1. amorphous In-Ga-Zn-O (In:Ga:Zn = 3:1:2), In atom (bonded to 5 O; to 6 O without the defect; 2.26 Å from the defect) at an O vacancy holding one H (charge -1; as H on metal; the missing O was bonded to 2 In and 1 Ga; nearest metals In at 2.0 Å, In at 2.3 Å, Ga at 2.4 Å, Ga at 3.0 Å and Zn at 3.5 Å): LAK on r2SCAN geometries (remark: such values missed their lab check, which had only other elements; a learned potential made the glass; metals trap two of the electrons, and in HSE06 such forms are almost never as stable as charge +1) ¹¹⁵In NMR quadrupolar coupling parameter C_Q 316 MHz
2. gaseous CoI(CO), name: carbonyliodocobalt: ωB97X-D3(BJ) zero-point energy 0.229 eV, smallest harmonic wavenumber 40 cm-1, highest vibrational frequency in the harmonic approximation 2202 cm-1
3. clean Si0.5Ge0.5(001)-2×1, band of the Si-Si stretch of SiH3 bonded to Si (mixed with the motion of the slab's own bonds; one mode per cell) at the reacting site after the step SiH4(g) → SiH3* + H* (at the two atoms of one dimer (bare Si and bare Si)), computational cell 2.5 nm² in area: rev-vdW-DF2 (remark: the product may have lower forms) harmonic frequency 450 cm-1
4. perovskite phase of KNbO3, (001) epilayer with 0% biaxial strain, sp. gr. R3m, pseudocubic a ≤ b: PBEsol on r2SCAN+rVV10 geometries (remark: this method missed its lab check) electronic dielectric constant along a 5.52, ε^∞_bb 5.52, optical-frequency dielectric constant for E ∥ c 5.50
5. reaction Sc(N(CH3)2)2* → Sc(N(CH3)2)* + N(CH3)2* on Al/Sc-terminated Al3Sc(111): harmonic transition-state theory on optB88-vdW//rev-vdW-DF2 (remark: the same calculation in rev-vdW-DF2 missed its lab check on barriers) 200 °C forward rate constant, log10(k/s⁻¹) 2.8, 300 °C forward rate constant, log10(k/s⁻¹) 4.8, 400 °C forward rate constant, log10(k/s⁻¹) 6.1, 300 °C reverse rate constant per site at unit coverages, log10(k/s⁻¹) 10.9
6. the gas-phase reaction GaH2F → GaHF + H: ωB97M(2)//PBE0-D3(BJ) (remark: not checked against measurements) enthalpy of bond dissociation at 298 K 330.3 kJ mol⁻¹
7. clean Si(001)-2×1, reaction PH2C(CH3)3(g) → PHC(CH3)3* + H* (dissociative adsorption) at neighbouring atoms of two dimers in one row (bare Si and bare Si), 2.36 nm² cell: r2SCAN+rVV10 (remark: the path was followed in a higher electronic state) P-Si bond length of the newly formed bond in the product 2.26 Å, H-Si bond length of the newly formed bond in the product 1.49 Å
8. HfZrO4 (Pc), interstitial H, net spin 0 μB at charge +1 and 1 μB at charge 0: r²SCAN (remark: one charge is never the lowest (negative U); from an extrapolated curve; such barriers missed their lab check, and real ones can be far lower) classical electron-capture energy barrier from the crossing of the configuration-coordinate curves, initial charge +1 0.22 eV, non-radiative electron-capture barrier by Marcus theory, starting from charge state +1 0.24 eV
9. a free-standing (10-10) film of 6 cation layers cut from wurtzite (P63mc) GaN, bare: r2SCAN+rVV10 (remark: not checked against measurements; the k-mesh can miss a band edge) mean electron affinity χ of the two faces, referenced to the bulk conduction band minimum 3.77 eV
10. alpha-quartz SiO2 (P3221), Pd on Si's site, net spin 2 μB at charge 0 and 1 μB at charge -1, in a metastable form at charge 0: HISS (remark: a lower state was found; such values missed their lab check) Franck–Condon energy E_FC in final charge state 0, from the ground-state geometry of initial charge state -1 1.05 eV, Huang–Rhys factor for lattice relaxation after the charge-state change -1 → 0, evaluated in charge state 0 38, effective harmonic phonon energy of the q = 0 potential energy curve in the 0/-1 configuration coordinate diagram 20 meV, Franck–Condon energy E_FC in final charge state -1, from the ground-state geometry of initial charge state 0 1.11 eV, Huang–Rhys factor for lattice relaxation after the charge-state change 0 → -1, evaluated in charge state -1 36, effective harmonic phonon energy of the q = -1 potential energy curve in the 0/-1 configuration coordinate diagram 23 meV
11. glassy GeO2, reaction Ge-O + H2 → Ge-H + H-O of one molecule with one Ge-O bond, local geometry of one site selected for a low transition state: Ge–O 1.77 Å, Ge–O–Ge 116°, 4 O nearest neighbours at the attacked Ge, 2 Ge at the leaving O: rev-vdW-DF2 on r2SCAN+rVV10 geometries (remark: the same calculation in r2SCAN+rVV10 missed its lab check on reaction energies; a learned potential made the glass; reducing the cations instead may be far more favourable) energy of reaction from the separated gas molecule and glass, negative when energetically favored -0.25 eV
12. aluminum oxide (Al2O3) (R-3c), corundum-type, under uniaxial compressive stress along [10-10]: r²SCAN minimum Christoffel stiffness over all directions and polarizations (16% strain in compression) 27.0 GPa, minimum Christoffel stiffness over all directions and polarizations (18% strain in compression) 6.0 GPa
13. fluorinated hexagonal wurtzite (P6_3mc) ZnO(10-10) with 11.9 F/nm², top Zn atom (originally bonded to 4 F and 1 O) carrying 2 tfac (the surface has 2 F fewer; tfac = trifluoroacetylacetonate), periodic surface cell, 1.34 nm² in area: r2SCAN+rVV10 (remark: the surface is metastable, as it has a lower form) atoms-in-molecules (AIM) Bader charge of Zn 1.46 e, overall QTAIM (Bader) charge of the ligands -1.40 e, displacement of the Zn atom away from the surface 0.12 Å, length of the shortest bond between Zn and a surface atom 2.07 Å, remaining surface coordination of the Zn atom, ligands excluded 3
14. aqueous-phase hydrolysis of the Ge-Sn linkage by water in the GeF3-SnH3 cluster representing GeSn, in neat water with 3 additional explicit waters, associative route: ωB97M-V/SMD//B3LYP-D4 (remark: this method missed its lab check; in ωB97M-V/SMD it lies below a neighboring minimum, so is no barrier from that side) Gibbs energy of the first transition state relative to the separated reactants (2 Ge-O bonds form, 25 °C) 36.9 kJ/mol
15. 4H-SiC(0001), otherwise H-terminated, reaction SiCl2(g) → SiCl2* (addition to dangling bonds; one Si atom bonds to the bare site) at a bare Si atom, neighbouring Si capped by H, 0.98 nm² simulation cell: r2SCAN+rVV10 length of the newly formed Si-Si bond in the product 2.45 Å
16. interstitial H in amorphous Ga-Zn oxide (Ga:Zn = 2:1), mean over sites, Fermi level at the conduction band minimum, against ½H2: DD-PBE0 (remark: a learned potential made the glass; not checked against measurements) charged-state formation energy (q = +1) 0.48 eV, charged-state formation energy (q = -1) -0.24 eV, formation energy of the defect with charge -1 (non-hydride configurations excluded at charge -1) -0.04 eV